DFT results

Formula  Symmetry  Functional  Formation energy from the elements [eV/atom]
monoclinic RuSe6Sn2  P2_1/m  r2SCAN  -0.41